DFT results

r2SCAN with a full core hole gives an O atom (of a hydroxyl; neighbours Ga at 1.88 Å (which has 4 O), Ga at 1.90 Å (4 O); H at 1.003 Å; 1.0 Å from the defect) at interstitial H (charge +1; as a hydroxyl; nearest metals Ga at 2.4 Å, Ga at 2.5 Å, Zn at 2.8 Å, Zn at 2.8 Å and Ga at 3.0 Å) in amorphous Ga-Zn oxide (Ga:Zn = 1:1) (1 eV broadening, energy scale calibrated to ZnO's measured peak) (remark: such values missed their lab check; a learned potential made the glass) an onset of the O K-edge absorption (where the cross-section reaches 0.25 Mb) of 534.39 eV, a centroid of the O K-edge absorption (over 528 to 548 eV) of 539.77 eV and a peak energy of the O K-edge absorption (the only peak) of 538.2 eV.
r2SCAN with a full core hole gives an O atom (neighbours Ga at 1.84 Å (which has 4 O), In at 2.18 Å (6 O), In at 2.20 Å (5 O); 2.19 Å from the defect) at an O vacancy (charge +2; the missing O was bonded to 2 In and 1 Ga; nearest metals In at 2.0 Å, In at 2.1 Å, Ga at 2.4 Å, In at 2.9 Å and Ga at 3.4 Å) in a-In-Ga-O (cation ratio In:Ga = 2:1) (1 eV broadening, energies calibrated against the measured ZnO peak) (remark: such values missed their lab check; a learned potential made the glass; includes a lasting rearrangement of the glass) an onset of the O K-edge absorption (where the cross-section reaches 0.25 Mb) of 531.91 eV, a centroid of the O K-edge absorption (over 528 to 548 eV) of 538.36 eV, a peak energy of the O K-edge absorption (1st of 2 peaks) of 533.6 eV and a peak energy of the O K-edge absorption (2nd of 2 peaks) of 536.8 eV.
r2SCAN with a full core hole gives an O atom (neighbours Ga at 1.91 Å (which has 3 O), Zn at 1.94 Å (4 O), Zn at 2.11 Å (4 O), Zn at 2.13 Å (4 O); 2.37 Å from the defect) at an O vacancy (charge 0; the missing O was bonded to 2 Ga and 1 Zn; nearest metals Ga at 1.4 Å, Ga at 1.5 Å, Zn at 2.1 Å, Zn at 3.1 Å and Ga at 3.1 Å) in a-Ga-Zn-O (cation ratio Ga:Zn = 2:1) (1 eV broadening, energies calibrated against the measured ZnO peak) (remark: such values missed their lab check; a learned potential made the glass) an onset of the O K-edge absorption (where the cross-section reaches 0.25 Mb) of 532.04 eV, a centroid of the O K-edge absorption (over 528 to 548 eV) of 538.69 eV, a peak energy of the O K-edge absorption (1st of 3 peaks) of 534.2 eV, a peak energy of the O K-edge absorption (2nd of 3 peaks) of 535.7 eV and a peak energy of the O K-edge absorption (3rd of 3 peaks) of 545.8 eV.
r2SCAN with a full core hole predicts that an O atom (of a hydroxyl; neighbours Ga at 1.94 Å (which has 5 O), In at 2.29 Å (6 O), In at 2.62 Å (6 O); H at 0.972 Å; 0.97 Å from the defect) at interstitial H (charge +1; as a hydroxyl; nearest metals Ga at 2.5 Å, In at 2.7 Å, Ga at 2.9 Å, In at 3.1 Å and Zn at 3.1 Å) in amorphous InGaZnO4 generated with a cooling rate of 3 K/ps (1 eV broadening, energies calibrated against the measured ZnO peak) (remark: such values missed their lab check; a learned potential made the glass) has an onset of the O K-edge absorption (where the cross-section reaches 0.25 Mb) of 533.68 eV, a centroid of the O K-edge absorption (over 528 to 548 eV) of 538.94 eV, a peak energy of the O K-edge absorption (1st of 2 peaks) of 535.5 eV and a peak energy of the O K-edge absorption (2nd of 2 peaks) of 539.0 eV.
r2SCAN with a full core hole gives an O atom (neighbours In at 2.09 Å (which has 6 O), In at 2.12 Å (6 O), In at 2.12 Å (6 O)) in a-In-Zn-O (cation ratio In:Zn = 2:1) (defect-free, melt-quenched sample 7, broadened by 1 eV, energy scale aligned to the experimental peak of ZnO) (remark: such values missed their lab check; a learned potential made the glass) an onset of the O K-edge absorption (where the cross-section reaches 0.25 Mb) of 531.39 eV, a centroid of the O K-edge absorption (over 528 to 548 eV) of 538.12 eV, a peak energy of the O K-edge absorption (1st of 2 peaks) of 533.1 eV and a peak energy of the O K-edge absorption (2nd of 2 peaks) of 538.6 eV.
r2SCAN with half a core hole predicts that an O atom (neighbours Ga at 1.88 Å (which has 5 O), Ga at 1.88 Å (4 O), In at 2.15 Å (6 O), Zn at 2.33 Å (5 O)) in non-crystalline In–Ga–Zn oxide with [In]:[Ga]:[Zn] = 2:3:1 (defect-free, melt-quenched sample 6, broadened by 1 eV, energy scale aligned to the experimental peak of ZnO) (remark: such values missed their lab check; a learned potential made the glass) has an onset of the O K-edge absorption (where the cross-section reaches 0.25 Mb) of 533.06 eV, a centroid of the O K-edge absorption (over 528 to 548 eV) of 538.94 eV, a peak energy of the O K-edge absorption (1st of 2 peaks) of 535.4 eV and a peak energy of the O K-edge absorption (2nd of 2 peaks) of 537.5 eV.
r2SCAN with half a core hole gives an O atom (neighbours Ga at 1.86 Å (which has 4 O), Ga at 1.87 Å (5 O), Ga at 1.91 Å (4 O); 3.06 Å from the defect) at an O vacancy (charge +2; the missing O was bonded to 2 Ga; nearest metals Ga at 1.9 Å, Ga at 2.7 Å, Ga at 2.8 Å, In at 2.8 Å and Ga at 3.1 Å) in a-In-Ga-O (cation ratio In:Ga = 1:2) (1 eV broadening, energies calibrated against the measured ZnO peak) (remark: such values missed their lab check; a learned potential made the glass) an onset of the O K-edge absorption (where the cross-section reaches 0.25 Mb) of 533.21 eV, a centroid of the O K-edge absorption (over 528 to 548 eV) of 539.52 eV, a peak energy of the O K-edge absorption (1st of 3 peaks) of 536.1 eV, a peak energy of the O K-edge absorption (2nd of 3 peaks) of 538.6 eV and a peak energy of the O K-edge absorption (3rd of 3 peaks) of 541.0 eV.
LAK with a full core hole on r2SCAN geometries gives an O atom (neighbours Zn at 1.90 Å (which has 4 O), Zn at 1.92 Å (4 O), Zn at 2.00 Å (3 O), Zn at 2.00 Å (4 O); 2.61 Å from the defect) at an O vacancy (charge 0; the missing O was bonded to 4 Zn; nearest metals Zn at 1.6 Å, Zn at 1.7 Å, Zn at 1.8 Å, Zn at 2.5 Å and In at 3.0 Å) in a-In-Zn-O (cation ratio In:Zn = 1:5) (1 eV broadening, energies calibrated against the measured ZnO peak) (remark: such values missed their lab check; a learned potential made the glass; it may ionize in a larger cell) an onset of the O K-edge absorption (where the cross-section reaches 0.25 Mb) of 531.97 eV, a centroid of the O K-edge absorption (over 528 to 548 eV) of 538.66 eV, a peak energy of the O K-edge absorption (1st of 3 peaks) of 533.6 eV, a peak energy of the O K-edge absorption (2nd of 3 peaks) of 538.1 eV and a peak energy of the O K-edge absorption (3rd of 3 peaks) of 545.7 eV.
r2SCAN with half a core hole predicts that an O atom (neighbours Ga at 1.81 Å (which has 4 O), Zn at 2.00 Å (4 O), In at 2.08 Å (5 O); 2.46 Å from the defect) at an O vacancy (charge +2; the missing O was bonded to 1 In, 1 Ga and 1 Zn; nearest metals In at 2.2 Å, Ga at 2.5 Å, Zn at 2.7 Å, Zn at 2.7 Å and In at 3.5 Å) in non-crystalline In–Ga–Zn oxide with [In]:[Ga]:[Zn] = 3:2:1 (1 eV broadening, energies calibrated against the measured ZnO peak) (remark: such values missed their lab check; a learned potential made the glass) has an onset of the O K-edge absorption (where the cross-section reaches 0.25 Mb) of 531.46 eV, a centroid of the O K-edge absorption (over 528 to 548 eV) of 538.80 eV, a peak energy of the O K-edge absorption (1st of 3 peaks) of 534.6 eV, a peak energy of the O K-edge absorption (2nd of 3 peaks) of 536.5 eV and a peak energy of the O K-edge absorption (3rd of 3 peaks) of 538.2 eV.
r2SCAN with a full core hole gives an O atom (neighbours Zn at 1.95 Å (which has 4 O), Zn at 2.03 Å (4 O), Zn at 2.06 Å (4 O), In at 2.18 Å (6 O)) in a-In-Zn-O (cation ratio In:Zn = 1:2) (defect-free, melt-quenched sample 6, broadened by 1 eV, energy scale aligned to the experimental peak of ZnO) (remark: such values missed their lab check; a learned potential made the glass) an onset of the O K-edge absorption (where the cross-section reaches 0.25 Mb) of 532.05 eV, a centroid of the O K-edge absorption (over 528 to 548 eV) of 538.24 eV, a peak energy of the O K-edge absorption (1st of 3 peaks) of 534.9 eV, a peak energy of the O K-edge absorption (2nd of 3 peaks) of 537.4 eV and a peak energy of the O K-edge absorption (3rd of 3 peaks) of 542.4 eV.
r2SCAN with half a core hole predicts that an O atom (neighbours Zn at 1.91 Å (which has 4 O), Zn at 1.94 Å (5 O), In at 2.07 Å (5 O), In at 2.34 Å (6 O)) in a-In-Zn-O (cation ratio In:Zn = 5:1) (defect-free, melt-quenched sample 5, broadened by 1 eV, energy scale aligned to the experimental peak of ZnO) (remark: such values missed their lab check; a learned potential made the glass) has an onset of the O K-edge absorption (where the cross-section reaches 0.25 Mb) of 531.70 eV, a centroid of the O K-edge absorption (over 528 to 548 eV) of 538.89 eV, a peak energy of the O K-edge absorption (1st of 4 peaks) of 535.4 eV, a peak energy of the O K-edge absorption (2nd of 4 peaks) of 537.8 eV, a peak energy of the O K-edge absorption (3rd of 4 peaks) of 541.2 eV and a peak energy of the O K-edge absorption (4th of 4 peaks) of 545.6 eV.
r2SCAN with half a core hole predicts that an O atom (neighbours Ga at 1.91 Å (which has 5 O), Zn at 1.92 Å (4 O), In at 2.44 Å (6 O)) in non-crystalline In–Ga–Zn oxide with [In]:[Ga]:[Zn] = 1:4:1 (defect-free, melt-quenched sample 3, broadened by 1 eV, energy scale aligned to the experimental peak of ZnO) (remark: such values missed their lab check; a learned potential made the glass) has an onset of the O K-edge absorption (where the cross-section reaches 0.25 Mb) of 531.32 eV, a centroid of the O K-edge absorption (over 528 to 548 eV) of 538.66 eV, a peak energy of the O K-edge absorption (1st of 4 peaks) of 533.7 eV, a peak energy of the O K-edge absorption (2nd of 4 peaks) of 537.5 eV, a peak energy of the O K-edge absorption (3rd of 4 peaks) of 540.3 eV and a peak energy of the O K-edge absorption (4th of 4 peaks) of 546.1 eV.
r2SCAN with a full core hole predicts that an O atom (of a hydroxyl; neighbours Zn at 2.03 Å (which has 4 O), In at 2.16 Å (5 O), In at 2.41 Å (6 O); H at 1.019 Å; 1.02 Å from the defect) at interstitial H (charge +1; as a hydroxyl; nearest metals Zn at 2.4 Å, Zn at 2.4 Å, In at 2.7 Å, In at 2.8 Å and In at 2.8 Å) in non-crystalline In–Ga–Zn oxide with [In]:[Ga]:[Zn] = 2:1:3 (1 eV broadening, energies calibrated against the measured ZnO peak) (remark: such values missed their lab check; a learned potential made the glass) has an onset of the O K-edge absorption (where the cross-section reaches 0.25 Mb) of 532.68 eV, a centroid of the O K-edge absorption (over 528 to 548 eV) of 539.55 eV, a peak energy of the O K-edge absorption (1st of 2 peaks) of 535.1 eV and a peak energy of the O K-edge absorption (2nd of 2 peaks) of 540.2 eV.